Computed values

1. enargite-type copper thiophosphate, copper self-interstitial (Cuᵢ), in the growth limit that most favours this defect: r2SCAN with HSE06 band edges (remark: further charges may be stable) defect formation energy E^f for a mid-gap Fermi level 1.66 eV
2. orthorhombic Mo₂NdO₈Rb (Pbcn, no. 60), fluorine substitutional on oxygen (F_{O}), 8d (0.23, 0.41, 0.68), at the defect's most favourable chemical potentials: r2SCAN with HSE06 band edges defect formation energy E^f for a mid-gap Fermi level 0.10 eV
3. Zr13S24 (P-1), (001) surface, ending in S (out of 4 S) over half a plane of Zr, 3 S (out of 4 S), 2 Zr, 4 S, 2 Zr, 4 S and 3 Zr: r2SCAN meta-GGA vertical relaxation of surface sulfur (negative towards the centre of the slab) -0.07 Å
4. rhombohedral H₁₂K₂N₆Sn (101̄1) (R3̄, no. 148), outermost layer H, subsurface NH₂, from the bulk band edges: r2SCAN meta-GGA VBM depth below vacuum 4.6 eV
5. monoclinic HfO2 (P21/c), Mg on Hf's site next to interstitial H: r2SCAN meta-GGA (remark: the host may rearrange around Mg_Hf–H_i(+1)) metastable charge-state transition level (+1/0) referenced to the VBM 0.28 eV
6. geikielite (magnesium titanate) (R3̄, no. 148), nickel substitutional on magnesium (Ni_{Mg}): r2SCAN with HSE06 band edges (remark: further charges may be stable) unpaired electron count at charge +4 0.00, unpaired electron count at charge +2 0.00, unpaired electron count at charge +1 1, unpaired electron count at charge 0 2, unpaired electron count at charge -1 1
7. tetragonal AlMg₃Rh₄ (P4/mmm, no. 123), Rhᵢ diffusion, path: the easiest: r2SCAN on a learned potential's paths Em 0.09 eV
8. orthorhombic CaFe₄O₆ (001) (Cmcm, no. 63), outermost layer half a plane of O, subsurface Fe, from the bulk band edges: HSE06 hybrid DFT VBM depth below vacuum 4.7 eV
9. tetragonal BaCe₂FeS₅ (213) (I4/mcm, no. 140), outermost layer S, subsurface BaFeS and CeS, from the bulk band edges: r2SCAN meta-GGA VBM depth below vacuum 4.0 eV
10. monoclinic Ag₂GeS₃ (010) (Cc, no. 9), outermost layer S, subsurface GeS: r2SCAN meta-GGA average surface stress (fxx + fyy)/2 (positive in tension) 0.7 N/m
11. hexagonal AsBBa₃O₃ (P6₃/mmc, no. 194), vacancy on the barium sublattice (V_{Ba}), Wyckoff position 4f (1/3, 2/3, 0.6): r2SCAN with HSE06 band edges (remark: further charges may be stable) charge-state transition level (−1/−2) referenced to the VBM 0.62 eV, charge-state transition level (−1/−2) under the CBM 1.68 eV
12. orthorhombic BaC₂Ca₂F₂O₆ (110) (Cmcm, no. 63), outermost layer half a plane of Ba, subsurface 2 O, from the bulk band edges: HSE06 hybrid DFT electron affinity χ -0.5 eV
13. 9R perovskite barium metasilicate, silicon self-interstitial (Siᵢ): r2SCAN with HSE06 band edges (remark: further charges may be stable) unpaired electron count at charge +4 0.00, unpaired electron count at charge +2 0.00, unpaired electron count at charge +1 1, unpaired electron count at charge 0 0.00
14. trigonal As₂CaMg₂ (P3̄m1, no. 164), carbon substitutional on arsenic (C_{As}): r2SCAN with HSE06 band edges (remark: further charges may be stable) charge-state transition level (0/−1) referenced to the VBM 0.34 eV, charge-state transition level (0/−1) under the CBM 1.56 eV
15. Ba0.381Pb0.619TiO3 (P4mm), random alloy: HSE06 hybrid DFT gaps to the conduction edge at other points (Z) 3.32 eV
16. ZrSiO4 (I41/amd), interstitial O: r2SCAN with HSE06 band edges (remark: further charges may be stable) charge-state transition level (+2/+1) referenced to the VBM 0.23 eV, charge-state transition level (+2/+1) under the CBM 6.21 eV, charge-state transition level (+1/0) referenced to the VBM 0.97 eV, charge-state transition level (+1/0) under the CBM 5.47 eV, charge-state transition level (0/−2) referenced to the VBM 3.08 eV, charge-state transition level (0/−2) under the CBM 3.37 eV
17. LiBeN (P21/c), C on N's site: HSE06 hybrid DFT charge-state transition level (+1/0) referenced to the VBM 0.64 eV, charge-state transition level (+1/0) under the CBM 3.26 eV, charge-state transition level (0/−1) referenced to the VBM 1.88 eV, charge-state transition level (0/−1) under the CBM 2.02 eV
18. 4H-SiC (P63mc), In on C's site, site 2b at 1/3 2/3 0.44, in the growth that favours it most: r2SCAN with HSE06 band edges (remark: further charges may be stable) formation energy at the VBM for charge state +3 5.79 eV, formation energy at the VBM for charge state +2 6.36 eV, formation energy at the VBM for charge state +1 7.52 eV, formation energy at the VBM for charge state 0 9.31 eV, formation energy at the VBM for charge state -1 11.55 eV
19. HoCuS2 (Pnma), Cu vacancy: r2SCAN with HSE06 band edges (remark: 4f levels left out) charge-state transition level (0/−1) referenced to the VBM 0.05 eV, charge-state transition level (0/−1) under the CBM 2.58 eV
20. ZrMo2O8 (P-3m1), (0001) surface, ending in O over Mo: r2SCAN+rVV10 cleavage energy 31.1 meV/Å^2, average surface stress (fxx + fyy)/2 (positive in tension) 0.2 N/m
21. CaBe2Ge2-type Co₂P₂U (001), outermost layer half a plane of P, subsurface Co: r2SCAN meta-GGA magnetization integrated within the sphere around each topmost U atom 1.67 μB, magnetization integrated within the sphere around each topmost Co atom 0.09 μB
22. monoclinic GeSnSr₂ (100) (P2₁/m, no. 11), outermost layer Ge, subsurface Sr: r2SCAN meta-GGA surface energy 0.8 J/m2
23. Pd2Si (P-62m), dilute Mn solute: r2SCAN meta-GGA (remark: it replaces Pd; with a chemical potential of -1.02 eV for the replaced atom) impurity solution energy relative to its pure element -0.52 eV
24. tetragonal pentaniobium trisilicide (112) (I4/mcm, no. 140), outermost layer half a plane of Nb, subsurface Nb: r2SCAN meta-GGA surface energy 2.6 J/m2
25. monoclinic GeInS₃ (C2/m, no. 12): r2SCAN+rVV10 exfoliation energy per unit area 17.6 meV/Å^2, E_exf 39 meV per atom, IE (monolayer) 5.89 eV, monolayer electron affinity 4.67 eV
26. K2AgSb3O9 (Pn-3), Ag vacancy: r2SCAN with HSE06 band edges (remark: further charges may be stable) 300 K emission peak width (FWHM) for capture of a CBM electron by the 0 charge state 0.60 eV
27. ZnFeIrO6 (P-31c), (10-12) surface, ending in O over 2 O, O and FeIr: r2SCAN meta-GGA magnetization integrated within the sphere around each topmost Fe atom 2.72 μB, magnetization integrated within the sphere around each topmost Ir atom 0.47 μB
28. rhombohedral KO₂Y (101̄1) (R3̄m, no. 166), outermost layer half a plane of K, subsurface O, from the bulk band edges: r2SCAN meta-GGA electron affinity χ -0.7 eV
29. monoclinic SbSe₄V (C2/m, no. 12): HSE06 hybrid DFT theoretical Eg (1L) 0.81 eV
30. triclinic K₅Mo₄Na₃O₁₆ (P1, no. 1), vacancy on the oxygen sublattice (V_{O}), Wyckoff position 1a at (0.76, 0.05, 0.67), chemical potentials most favourable to the defect: r2SCAN with HSE06 band edges (remark: further charges may be stable) formation energy at the VBM for charge state +2 -6.08 eV, formation energy at the VBM for charge state +1 -2.29 eV, formation energy at the VBM for charge state 0 1.48 eV, formation energy at the VBM for charge state -1 7.03 eV
31. gallium nitride, vacancy-mediated magnesium diffusion on the gallium sublattice, q = -4: r2SCAN meta-GGA (remark: The guest and the vacancy have formal charges of one sign, so they may repel, and be kept together only by the definition; this method missed its lab check) activation energy for migration in the (0 0 1) plane 2.22 eV
32. cubic AuCa₂Sb (Fm3̄m, no. 225), selenium substitutional on antimony (Se_{Sb}): r2SCAN+rVV10 with HSE06 band edges charge-state transition level (+1/0) referenced to the VBM 0.31 eV, charge-state transition level (+1/0) under the CBM 0.05 eV